- Bi3Se4(0001) with a Fe3Al2Si4(010) overlayer: r2SCAN+rVV10 ideal work of separation 1.93 J/m2, shortest film–substrate distance 2.29 Å, contact potential difference -1.12 eV